DFT results

At the B3LYP-D4/C-PCM with 12 explicit outer waters level, aqueous [Cr(NH3)3(OH)(H2O)2]²⁺ (octahedral, quartet) shows a ⟨r(Cr–NH₃)⟩ of 2.081 Å, an average Cr–O distance to the hydroxo ligands of 1.922 Å, a mean Cr–O(H2O) bond length of 2.054 Å, a count of donated hydrogen bonds to outer-sphere water of 8 and a number of hydrogen bonds accepted from outer-sphere water molecules of 3.